[HSE06 (partly with r2SCAN force constants) + T-matrix and Boltzmann transport] 4H-silicon carbide, Zn on the C site (ZnC), 4H polytype, hexagonal (h) C site, charge -1, 1 unpaired electron, no free-carrier scattering, averaged over directions (remark: the same calculation in r2SCAN missed its lab check on dopants that give free carriers; the defect's scattering is probably a little low; leaves out scattering by the defect's spin or reorientation; rough, as its electronic state depends on the k-points): threshold defect concentration (lowering the lattice thermal conductivity at 300 K by 10%) = 8.2e+17 cm⁻³, threshold defect concentration (lowering the lattice thermal conductivity at 300 K by 50%) = 1.4e+19 cm⁻³